According to HSE06-D3(BJ)//r2SCAN+rVV10, the reaction O-H* + SiH2I2 → O-SiHI2* + H2 at a full inhibitor layer of (dimethylamino)trimethylsilane (bound by SiMe3(NMe2) + H* → SiC3H9* + C2H7N; 2.8 per nm²) on amorphous SiO2 with 4.1 OH per nm² (1.45 nm² cell) (remark: not checked against measurements; one patch of a glass that a learned potential made; the slab has a lower form) has an ETS relative to the separated reactants of 1.71 eV, an activation barrier from the adsorbed state of 2.32 eV, a shift of the transition-state energy by the inhibitor, inhibited less uninhibited surface, each at its best site of 1.20 eV, an energy change of reaction from isolated reactants to adsorbed products of -0.51 eV and a ΔE_rxn (separated reactants → separated products) of -0.51 eV. According to optB88-vdW//r2SCAN+rVV10, the reaction Hf(NMe2)4 → C8H23HfN4* + H* (by C-H scission; Hf(NMe2)4 = tetrakis(dimethylamido)hafnium) at a full inhibitor layer of butyltrihydroxysilane (bound by Si(nBu)(OH)3 → SiC4H11O3* + ½ H2; 5.1 per nm²), less one molecule per cell, on clean Ru(0001) surface (supercell area of 1.57 nm²) (remark: not checked against measurements; from a constrained structure, not a true saddle; the reference layer relaxed to a lower form) has an ETS relative to the separated reactants of 1.91 eV, an activation barrier from the adsorbed state of 2.75 eV and a shift of the transition-state energy by the inhibitor, inhibited less uninhibited surface, each at its best site of 4.64 eV. According to rev-vdW-DF2//r2SCAN+rVV10, the reaction O-H* + HfCl4 → O-HfCl3* + HCl at a full inhibitor layer of aniline (bound by aniline + NH2* → C6H6N* + NH3; 3.8 per nm²) on aminated monoclinic HfO2(001) surface with 3.8 NH2 and 3.8 OH groups per nm² (all in bridging sites) (supercell area of 1.06 nm²) (remark: not checked against measurements; from a constrained structure, not a true saddle; the slab has a lower form; the true top may be higher) has an ETS relative to the separated reactants of 1.68 eV, an activation barrier from the adsorbed state of 2.16 eV and a shift of the transition-state energy by the inhibitor, inhibited less uninhibited surface, each at its best site of 2.52 eV. According to r2SCAN+rVV10, the reaction Mo(cht)(CO)3 → C10H7MoO3* + H* (by C-H scission, on the surface's metal atoms; Mo(cht)(CO)3 = tricarbonyl(cycloheptatriene)molybdenum) at a full inhibitor layer of acetylacetone (enol) (bound by Hacac → C5H7O2* + ½ H2; 3.4 per nm²), less one molecule per cell, on pristine TiN(100) (supercell area of 1.78 nm²) (remark: not checked against measurements; an unconfirmed saddle) has an ETS relative to the separated reactants of 1.62 eV, an activation barrier from the adsorbed state of 2.45 eV and a shift of the transition-state energy by the inhibitor, inhibited less uninhibited surface, each at its best site of 2.34 eV. At the optB88-vdW//r2SCAN+rVV10 level, the reaction HfCl4 → HfCl3* + Cl* at a full inhibitor layer of aniline (bound by aniline → C6H6N* + ½ H2; 3.9 per nm²), less one molecule per cell, on Mo(110), with half a layer of O in threefold hollows (2×1) (1.82 nm² cell) (remark: not checked against measurements; the top may be a constrained point on the way into the layer) shows an ETS relative to the separated reactants of -0.31 eV. According to r2SCAN+rVV10, the reaction [C8H17O3P]H* + HfCl4 → [C8H17O3P]HfCl3* + HCl at a full inhibitor layer of octylphosphonic acid (bound by OctPO3H2 → PC8H18O3* + ½ H2; 5.4 per nm²), less one molecule per cell, on clean W(110) surface (supercell area of 1.48 nm²) (remark: not checked against measurements; the reference layer relaxed to a lower form; the top may be a constrained point on the way into the layer) has an ETS relative to the separated reactants of 2.61 eV. At the r2SCAN+rVV10 level, the reaction O-[C4H12NSi]* + HfCl4 → O-HfCl3* + [C4H12NSi]Cl at a full inhibitor layer of bis(dimethylamino)dimethylsilane (bound by SiMe2(NMe2)2 + H* → SiC4H12N* + C2H7N; 2.0 per nm²), less one molecule per cell, on a-MoO3 with 4.1 OH/nm² (Mo native oxide model) (supercell area of 1.46 nm²) (remark: not checked against measurements; a surface atom is drawn up, over an unknown barrier; from a constrained structure, not a true saddle; one patch of a glass that a learned potential made; the reference layer relaxed to a lower form) shows an ETS relative to the separated reactants of 0.60 eV and an activation barrier from the adsorbed state of 1.78 eV. According to ωB97M-V//r2SCAN+rVV10, the reaction MoOF3* + H2 → MoHOF2* + HF on hydroxylated monoclinic ZrO2(-111) slab with 4.5 bridging OH groups per square nanometre, bearing the O-H* + MoOF4 → O-MoOF3* + HF product (supercell area of 1.33 nm²) (remark: not checked against measurements; the saddle may be that of another motion) has an ETS relative to the separated reactants of 1.17 eV. At the r2SCAN+rVV10 level, the reaction Ru(EtCp)2 → C14H17Ru* + H* (by C-H scission; Ru(EtCp)2 = bis(ethylcyclopentadienyl)ruthenium) at a full inhibitor layer of butylsilane (bound by SiH3(nBu) → SiC4H11* + ½ H2; 6.1 per nm²) on clean Cu(111) surface (supercell area of 1.48 nm²) (remark: not checked against measurements; a surface atom is drawn up, over an unknown barrier; from a constrained structure, not a true saddle) shows an ETS relative to the separated reactants of 4.84 eV, an activation barrier from the adsorbed state of 5.30 eV and a shift of the transition-state energy by the inhibitor, inhibited less uninhibited surface, each at its best site of 4.89 eV. According to optB88-vdW//r2SCAN+rVV10, the reaction MoO2(acac)2 → C10H13MoO6* + H* (by C-H scission, on the surface's metal atoms; MoO2(acac)2 = bis(acetylacetonato)dioxomolybdenum) on distorted cubic TaN(100), bare (supercell area of 1.54 nm²) (remark: r2SCAN+rVV10 missed its lab check on barriers; a structure isn't fully relaxed; crowded by its periodic images; its electronic state is in doubt; other bonds change too; the ideal slab's distortion is peculiar to this cell) has an ETS relative to the separated reactants of -7.02 eV. At the optB88-vdW//r2SCAN+rVV10 level, the reaction Ru(tmm)(CO)3 → Ru(tmm)(CO)2* + CO (Ru(tmm)(CO)3 = tricarbonyl(trimethylenemethane)ruthenium) at a full inhibitor layer of (dimethylamino)trimethylsilane (bound by SiMe3(NMe2) + H* → SiC3H9* + C2H7N; 2.8 per nm²), less one molecule per cell, on wurtzite CoO(0001) with 5.7 bridging OH per nm² (a model of cobalt's native oxide) (1.40 nm² cell) (remark: not checked against measurements; this method nearly closes the oxide's gap) shows an ETS relative to the separated reactants of 0.80 eV, an activation barrier from the adsorbed state of 1.76 eV, a shift of the transition-state energy by the inhibitor, inhibited less uninhibited surface, each at its best site of 0.17 eV, an energy change of reaction from isolated reactants to adsorbed products of 0.44 eV and a ΔE_rxn (separated reactants → separated products) of 0.40 eV. According to r2SCAN+rVV10, the reaction Ru(dmpd)2 → Ru(dmpd)* + dmpd* (Ru(dmpd)2 = bis(2,4-dimethylpentadienyl)ruthenium) on bare Pt(111) (1.07 nm² cell) (remark: this method missed its lab check on barriers; a higher saddle may lie on the way; an unconfirmed saddle; its electronic state is in doubt) has an ETS relative to the separated reactants of -1.19 eV.